First-principles data

With r2SCAN+rVV10 with HSE06 band edges, we obtain for a tetragonal ZrO₂ (100)/tetragonal HfO₂ (100) stack, fit 3 a valence band offset ΔE_v (positive if lower in the substrate) of -0.132 eV and a conduction band offset ΔE_c (positive if lower in the substrate) of -0.745 eV.